First-principles data

gas-phase dissociation GeMeI2⁻ → GeI2⁻ + CH3 by ωB97M-V//ωB97X-D3(BJ) (remark: not checked against measurements) -> dissociation energy (T = 0 K) 2.64 eV
gaseous Sn(OEt), name: ethoxotin by ωB97X-D3(BJ) -> Sn Hirshfeld charge 0.27 e, Hirshfeld charge on the ethoxy ligand -0.27 e, Hirshfeld atomic spin population of tin 0.93, spin population on the ethoxido ligand from Hirshfeld analysis 0.07
Sc/F co-substituted polar orthorhombic ZrO2, Sc at 3.12% of the cation sublattice and F at 1.56% of the anion sublattice, at zero stress, one Zr31ScO63F SQS realization, spatially uniform switching, roles of polar and spacer layers exchanged by DFT (r2SCAN) (remark: not checked against measurements; another path to the same state is lower) -> energy barrier for polarization reversal 83.6 meV per formula unit
4H-SiC, Pd incorporated on the Si sublattice (Pd_Si), substitutional site 2b, coordination number 4 with C ligands, mean bond length at the site 1.89 Å by r2SCAN with HSE06 band edges (remark: less sure for a partly filled d or f shell; the host's gap may be too narrow) -> (-/2-) level relative to the valence band maximum 2.75 eV, (-/2-) level's depth below the conduction band minimum 0.39 eV